CuAl (C2/m), Co on Cu's site, the 4i Cu site whose nearest neighbor is Al at 2.38 Å, cell with β = 125° by PBEsol + defect scattering theory (remark: not checked against measurements) => orientationally averaged specific residual resistivity (dilute limit) 4.38 μΩ cm per at.%